{"compound": "reaction RhCp(CO)2* + O* → Rh(CO)2* + cyclo[CH(O)CHCHCHCH]* on Rh(211)", "method": "harmonic transition-state theory on RPBE//rev-vdW-DF2", "remark": "the barrier may be far too high, as the path may not begin at the reactant's lowest pose", "log10 k_b (s⁻¹ per site, unit coverages) at 300 °C": 2.8}
{"compound": "gas-phase reaction RhCl3 → RhCl2 + Cl", "method": "a collision-limit estimate on CCSD(T)//PBE0-D3(BJ) with Lindemann falloff", "remark": "not checked against measurements; a ground state's spin is unsure; the program warned about an electronic state; the products need a change of spin", "upper-limit log10 k (k in s⁻¹) at 300 °C with 100 Pa of N2 as bath gas": -5.9}
{"compound": "O vacancy with added NH near the interface of amorphous HfO2 on amorphous In2O3", "system": "0.0 Å from interface 1 on the amorphous HfO2 side", "method": "TASK", "remark": "one site in one model; a metastable level in HSE06; the glass itself may hold the carrier; the passivant doesn't stay bonded at the defect; the defect moves or rebonds away from this site; a nearby site is lower; a lower state of another sort isn't counted; includes a wider rearrangement of the stack; its depth differs with its charge; the same calculation in HSE06 missed its lab check", "E(+5/+4) − E_V, with E_V of amorphous In2O3 [eV]": 0.74, "E(+4/+3) − E_V, with E_V of amorphous In2O3 [eV]": 0.80}
{"compound": "NbCl5(C2H4)⁺ (rearranged isomer) → NbCl5 + C2H4⁺, gas phase", "method": "ωB97M-V//ωB97X-D3(BJ)", "remark": "not checked against measurements", "dissociation energy at 0 K [eV]": 1.26}